DFT (r2SCAN) run on Fe4LaSr2O8 (Cmmm) finished: highest spin moment of any atom = 3.860 μB
DFT (PBEsol) run on Si3As4 (P31c), -3.6% biaxial strain in the (0001) plane, other dimensions held finished: lowest optical-branch frequency at the BZ center (negative for an imaginary mode) = -89.76 cm⁻¹
PBEsol+D3(BJ) run on cubic perovskite cesium trichlorostannate finished: ν_VRH = 0.326, longitudinal sound velocity v_l (polycrystalline) = 3.439 km/s, S-wave velocity of the polycrystalline material = 1.747 km/s, elastic Debye temperature θ_D = 182.4 K
DFT (LDA) run on AuCu3-type In3Y (Pm-3m) finished: electronic density of states near the Fermi level (within about 0.2 eV) = 0.471 states/eV per atom
WC run on CuPt-ordered In0.5Ga0.5Sb (remark: doubtful) finished: G_Hill = 23.35 GPa, E_Hill = 59.92 GPa, ν_VRH = 0.283, Vickers hardness (empirical model) = 3.526 GPa, longitudinal sound velocity v_l (polycrystalline) = 3.739 km/s, S-wave velocity of the polycrystalline material = 2.056 km/s
TPSS run on ordered Hf0.25Zr0.75O2 (Cmmm) finished: calculated energy gap = 3.50 eV
PBE+U run on Na2TlFeF6 (P21/c) finished: formation energy from the elements = -2.70 eV/atom
PBE+D3(BJ) run on BiSbTe3 (R3m), +1.5% uniaxial strain along [1-100] (remark: doubtful: the gap is so narrow that the bands may be crossed or inverted) finished: calculated energy gap = 0.05 eV
MACE-MPA-0 (machine-learned potential) run on LiMg (Pm-3m), on the lattice of MgAg finished: G_Hill = 18.53 GPa, E_Hill = 46.43 GPa, single-crystal elastic constant C11 = 41.79 GPa, single-crystal elastic constant C12 = 26.04 GPa, single-crystal elastic constant C44 = 32.47 GPa
PET-OMat-S (machine-learned potential) run on CdMnSeTe (R3m) (remark: not the ground state) finished: formation energy from the elements = -0.38 eV/atom
MACE-MPA-0+D3(BJ) (machine-learned potential) run on Al2NP (R3m) finished: G_Hill = 51.18 GPa, E_Hill = 133.7 GPa, single-crystal elastic constant C11 = 172.2 GPa, single-crystal elastic constant C12 = 76.45 GPa, single-crystal elastic constant C13 = 71.48 GPa, single-crystal elastic constant C33 = 268.8 GPa
DFT (PBE) run on LuYAu2Bi4 (P4mm) finished: bulk modulus = 64 GPa